Calculated properties

Formula, Symmetry, experiment, Theory, Result
ThNiC, #131, -, r²SCAN, calculated density 10.05 g/cc; energy of cohesion 6.46 eV atom⁻¹; density of states at the Fermi level 0.679 per eV per atom
BaMn2O3, Immm, -, r2SCAN+rVV10, calculated density 5.93 g/cc; energy of cohesion 5.25 eV atom⁻¹
Na₂AgSbS₄, #121, -, r²SCAN, calculated density 3.13 g/cc; energy above the convex hull of competing phases 54 meV/atom
Ba₃CaBiI₅, #65, -, vdW-DF-cx, calculated density 4.47 g/cc; energy above the convex hull of competing phases 102 meV/atom
cinnabar HgTe, -, "HgTe (zincblende, F-43m): density 8.08 g/cm³", rev-vdW-DF2, calculated density 8.71 g/cc
CaReN3, Cc, -, r²SCAN, calculated density 4.18 g/cc; energy above the convex hull of competing phases 150 meV/atom; energy of cohesion 5.35 eV atom⁻¹
KNi₂MnCrF₁₂, #25, -, r2SCAN+U, calculated density 3.53 g/cc
Na2S, Amm2, "Na2S (Fm-3m): density 1.86 g/cm³ (printed as specific gravity), cohesive energy 2.94 eV per atom (heats of formation)", r²SCAN, calculated density 2.05 g/cc; energy above the convex hull of competing phases 40 meV/atom; energy of cohesion 2.94 eV atom⁻¹
NaMnGe, #129, -, r²SCAN, calculated density 3.82 g/cc; energy of cohesion 2.91 eV atom⁻¹; density of states at the Fermi level 0.414 per eV per atom
NaLi₃N₄, #47, -, r²SCAN, calculated density 1.92 g/cc; energy above the convex hull of competing phases 30 meV/atom; energy of cohesion 3.40 eV atom⁻¹; density of states at the Fermi level 0.20 per eV per atom
Li₂Fe₂MoO₅, #1, -, r2SCAN+U, calculated density 5.15 g/cc; energy above the convex hull of competing phases 25 meV/atom
FeS₂O₆F₂, #2, -, r2SCAN+U, calculated density 2.68 g/cc; energy above the convex hull of competing phases -23 meV/atom
Rb₄RhO₄, #87, -, r²SCAN, calculated density 4.49 g/cc; energy above the convex hull of competing phases -69 meV/atom; energy of cohesion 3.47 eV atom⁻¹
SiAs₂, #58, SiAs2 (Pbam): density 4.3 g/cm³, r2SCAN+rVV10, calculated density 5.22 g/cc; energy above the convex hull of competing phases 139 meV/atom; energy of cohesion 3.61 eV atom⁻¹; density of states at the Fermi level 0.17 per eV per atom
LiBH₄ phase III, -, LiBH4 (Pnma): density 660 kg/m³ (298 K), r²SCAN, calculated density 0.72 g/cc; energy above the convex hull of competing phases 20 meV/atom; energy of cohesion 3.20 eV atom⁻¹
TlCdSbTe3, R3m, -, r2SCAN+rVV10, calculated density 6.65 g/cc; energy of cohesion 2.63 eV atom⁻¹
MgTiBr₄, #166, -, r2SCAN+rVV10, calculated density 4.12 g/cc; energy above the convex hull of competing phases 1 meV/atom; energy of cohesion 3.65 eV atom⁻¹
Y₃Pd₃Tl₂Bi, #38, -, r²SCAN, calculated density 9.89 g/cc; energy above the convex hull of competing phases 58 meV/atom; energy of cohesion 4.23 eV atom⁻¹; density of states at the Fermi level 0.49 per eV per atom
RbHgBr₃, #123, -, r2SCAN+rVV10, calculated density 5.49 g/cc; energy above the convex hull of competing phases 13 meV/atom; energy of cohesion 2.35 eV atom⁻¹
TiCo2Zn, Fm-3m, -, PBE, calculated density 7.86 g/cc; energy above the convex hull of competing phases -91 meV/atom; energy of cohesion 4.46 eV atom⁻¹; density of states at the Fermi level 0.18 per eV per atom
Cs₂AgBiBr₆, #225, -, r2SCAN+rVV10, calculated density 4.97 g/cc; energy above the convex hull of competing phases -5 meV/atom; energy of cohesion 2.92 eV atom⁻¹
SiP₂O₇, #148, "SiP2O7 (AIII, monoclinic, P21/c): density 3.046 g/cm³ (single crystal, X-ray density, X-ray diffraction)", r²SCAN, calculated density 2.89 g/cc; energy above the convex hull of competing phases 7 meV/atom; energy of cohesion 5.63 eV atom⁻¹
AgTeBr, P41, -, r2SCAN+rVV10, calculated density 5.68 g/cc; energy of cohesion 2.64 eV atom⁻¹
spinel CdAl₂Se₄, -, "density 5.13 g/cm³ (spinel, calculated from X-ray cell; phase made at 4.5 GPa and 400 C)", r2SCAN+rVV10, calculated density 5.05 g/cc; energy of cohesion 3.72 eV atom⁻¹
IrGe, P213, -, r²SCAN, calculated density 13.73 g/cc; energy above the convex hull of competing phases 163 meV/atom; energy of cohesion 5.67 eV atom⁻¹; density of states at the Fermi level 0.12 per eV per atom
Tl5S2Cl, I4/mcm, -, r2SCAN+rVV10, calculated density 8.41 g/cc; energy above the convex hull of competing phases 14 meV/atom; energy of cohesion 3.01 eV atom⁻¹
WMoReB6, P3m1, -, r²SCAN, calculated density 10.73 g/cc; energy of cohesion 6.88 eV atom⁻¹; density of states at the Fermi level 0.27 per eV per atom
RbBiF₆, #148, -, r²SCAN, calculated density 5.07 g/cc; energy of cohesion 3.44 eV atom⁻¹
YCuP2, P4/nmm, -, r²SCAN, calculated density 5.28 g/cc; energy above the convex hull of competing phases 29 meV/atom; energy of cohesion 4.68 eV atom⁻¹; density of states at the Fermi level 0.22 per eV per atom
jacobsite (MnFe₂O₄), -, "density 5 g/cm³ (spinel, X-ray density)", r2SCAN+U+rVV10, calculated density 4.97 g/cc; energy above the convex hull of competing phases -38 meV/atom
Ba₂FeOsO₆, #225, -, PBE, calculated density 7.69 g/cc; energy above the convex hull of competing phases 11 meV/atom; energy of cohesion 5.49 eV atom⁻¹; density of states at the Fermi level 0.16 per eV per atom
NpF₅, #87, -, r²SCAN, calculated density 5.77 g/cc; energy above the convex hull of competing phases 18 meV/atom; energy of cohesion 5.04 eV atom⁻¹